DFT results

At the DFT-PBEsol level, boundary diffusion of Si along the Σ13 (510)[001] symmetric tilt GB in body-centered cubic Mo (remark: the same calculation in r2SCAN missed its lab check) shows an energy difference between substitutional Si and the most stable state of Si there of 0.00 eV, a relative energy of the substitutional Si–vacancy pair on Mo sites, referenced to the most stable Si state there of 0.91 eV and an excess energy of interstitial or interstitialcy Si over the most favorable Si state there of 0.03 eV. At the DFT (r2SCAN) level, Si diffusion along the Σ3 (112)[1-10] symmetric tilt grain boundary in fcc Ir (remark: this method missed its lab check) shows an energy difference between substitutional Si and the most stable state of Si there of 0.00 eV, a relative energy of the substitutional Si–vacancy pair on Ir sites, referenced to the most stable Si state there of 1.34 eV and an excess energy of interstitial or interstitialcy Si over the most favorable Si state there of 0.68 eV. According to RPBE, boundary diffusion of Si along the Σ13 (510)[001] symmetric tilt GB in body-centered cubic W (remark: the same calculation in r2SCAN missed its lab check) has an energy difference between substitutional Si and the most stable state of Si there of 0.53 eV, a relative energy of the substitutional Si–vacancy pair on W sites, referenced to the most stable Si state there of 1.49 eV and an excess energy of interstitial or interstitialcy Si over the most favorable Si state there of 0.00 eV.